DFT results

Formula  Space group  System  Method  Remark  Result
perovskite SrTiO3 with 1 Al and 1 Ta both substituting for Ti per 8 formula units  -  most stable of the arrangements considered, mechanically free, symmetry Pm, pseudocubic a, b, c from shortest to longest  r2SCAN+rVV10  not checked against measurements  lattice constant a 3.889 Å; lattice constant b 3.889 Å; lattice constant c 3.906 Å; volume per formula unit 59.08 Å³; mean bond angle at the anions that join octahedra 173.0 degrees
La2Ir3Ge5  Ibam  axes c < a < b  r2SCAN  -  lattice constant a 10.263 Å; lattice constant b 12.061 Å; lattice constant c 6.125 Å
Ca-Ti co-doped wurtzite Al0.75Sc0.25N with 8.33% Ca and 8.33% Ti on the cation sites  -  zero pressure, one Al28Sc12Ti4Ca4N48 SQS  r2SCAN  not checked against measurements  lattice constant a 3.307 Å; lattice constant c 5.030 Å
polar orthorhombic (Pca2_1) HfO2, Mo on 6.25% of cation sites, compensating cation vacancies on 3.12% of cation sites  -  zero pressure, one Hf29Mo2O64 SQS  PBEsol  not checked against measurements  lattice constant a 5.233 Å; lattice constant b 4.998 Å; lattice constant c 5.032 Å
Ga0.75Sc0.25N, layered hexagonal, buckling suppressed by constraint, In dopant on 4.17% of cation sites  -  zero pressure, one Ga34Sc12In2N48 SQS  r2SCAN+rVV10  not checked against measurements  lattice constant a 3.430 Å; lattice constant c 4.592 Å
Mg-doped rutile TiO2 with 1 Mg replacing Ti and 1 O vacancy per 8 formula units  -  lowest-energy configuration found, (101) film coherently strained to RuO2, space group P1, ideal rutile axes  r2SCAN+rVV10  not checked against measurements; for one orientation of the dopants  lattice constant a 4.611 Å; lattice constant b 4.466 Å; lattice constant c 2.997 Å; volume per formula unit 30.85 Å³; largest deviation of a cell angle from 90° 1.4 degrees
B1-phase GaN with Ca occupying 12.5% and Hf occupying 12.5% of cation sites  -  zero pressure, one Ga36Ca6Hf6N48 SQS  r2SCAN+rVV10  not checked against measurements  lattice constant a 4.443 Å
perovskite CaTiO3 with 4 Y for Ca and 4 Al for Ti in 8 formula units  -  one quasi-random cell, stress-free, space group P1, pseudocubic axes a ≤ b ≤ c  PBEsol  not checked against measurements  lattice constant a 3.732 Å; lattice constant b 3.763 Å; lattice constant c 3.764 Å; volume per formula unit 52.83 Å³
wurtzite Al0.67Sc0.33N with 16.7% Ga on the cation sublattice  -  zero pressure, one Al24Sc16Ga8N48 SQS  LDA  -  lattice constant a 3.249 Å; lattice constant c 4.985 Å
wurtzite AlN with Ca on 8.33% of the cation sites and Ti on 8.33% of the cation sites  -  (0001) film at +1% biaxial strain, one quasi-random Al40Ca4Ti4N48 cell  r2SCAN  not checked against measurements  lattice constant a 3.216 Å; lattice constant c 4.988 Å
ZnO, layered hexagonal, buckling suppressed by constraint, Be dopant on 25% of cation sites  -  zero pressure, one Zn36Be12O48 SQS  LDA  not checked against measurements  lattice constant a 3.181 Å; lattice constant c 4.564 Å
zb-Ga0.75Sc0.25N:Al with Al on 25% of cation sites  -  zero pressure, one Ga24Sc12Al12N48 SQS  r2SCAN+rVV10  -  lattice constant a 4.552 Å
Zn/V co-doped zinc-blende AlN (4.17% Zn and 2.08% V, as fractions of cation sites)  -  zero pressure, one Al45Zn2VN48 SQS  r2SCAN+rVV10  not checked against measurements  lattice constant a 4.377 Å
wurtzite AlN with 16.7% Y on the cation sublattice  -  (0001) epitaxial film, 0% biaxial strain, alloy modeled by one Al40Y8N48 SQS  r2SCAN+rVV10  not checked against measurements  lattice constant a 3.224 Å; lattice constant c 5.074 Å
wurtzite Al0.75Sc0.25N alloyed with Si at 8.33% of the metal sites and C at 8.33% of the non-metal sites  -  zero pressure, one Al32Sc12Si4C4N44 SQS  HSE06  not checked against measurements  lattice constant a 3.225 Å; lattice constant c 4.974 Å
B1-phase AlN with Zn occupying 25% and Hf occupying 25% of cation sites  -  zero pressure, one Al24Zn12Hf12N48 SQS  PBEsol  not checked against measurements  lattice constant a 4.274 Å